Simulation summary

| formula | symmetry | method | remark | B0 [GPa] | lab value |
|---|---|---|---|---|---|
| Mo2SnPb3 | Fmm2 | hybrid DFT (HSE06) | - | 117 | - |
| In5PAs3Sb | Imm2 | DFT-PBEsol | - | 54 | - |
| SiO2 | Ama2, No. 40 | PET-OMAD-S (machine-learned potential) | - | 24 | SiO2 (amorphous, fused quartz): bulk modulus 36.5 GPa (approximate) |
| W3Al | Pm-3n, No. 223 | DFT-PBEsol | - | 270 | - |
| TiMoGe2Si2 | C2, No. 5 | DFT-PBEsol | - | 162 | - |
| Au5In | C2/m, No. 12 | DFT (r2SCAN) | - | 136 | - |
| MoRu2IrAl2 | I4mm, No. 107 | DFT-PBEsol | - | 258 | - |
| ordered InP0.75Sb0.25 | I-42m, No. 121 | N12 | - | 61 | - |
| YPdZnGe2 | I-4m2, No. 119 | hybrid DFT (HSE06) | - | 106 | - |
| TiNb2Si2C5 | P3m1, No. 156 | DFT-PBEsol | - | 200 | - |
| CaPtP | I41md, No. 109 | DFT-PBEsol | - | 110 | - |
| Ba3Pd3Zn3AlSi2 | Cm | MACE-MPA-0 (machine-learned potential) | - | 43 | - |
| ordered SrNi2Si1.5Ge0.5 | Amm2, No. 38 | DFT-PBEsol | - | 86 | - |
| Ba3Tl2O5Se | P4/mmm, No. 123 | DFT-PBEsol | - | 64 | - |
| TaTi4Al5 | P4/mmm, No. 123 | SevenNet-0 (machine-learned potential) | - | 128 | - |
| BaLi3 | Pmmm, No. 47 | DFT-PBEsol | - | 11 | - |
| CuScCl4 | I-4, No. 82 | DFT-PBEsol | - | 6 | - |
| BaMg4Ga2Si | P4/mmm, No. 123 | hybrid DFT (HSE06) | - | 45 | - |
| Ti2V2CN | Imm2, No. 44 | MACE-MPA-0 (machine-learned potential) | - | 196 | - |
| Ti3WO8 | Immm, No. 71 | DFT-PBEsol | doubtful | 234 | - |
| ordered Ta0.5Nb0.5Pd | P4/mmm, No. 123 | DFT-PBEsol | - | 222 | - |
| MoRh6Si | P4/mmm, No. 123 | PET-OMAD-S (machine-learned potential) | - | 272 | - |
| Fe2InB2 | Cmmm, No. 65 | MACE-MPA-0 (machine-learned potential) | not the ground state | 160 | - |
| AlYPd2 | P4/mmm, No. 123 | hybrid DFT (HSE06) | - | 100 | - |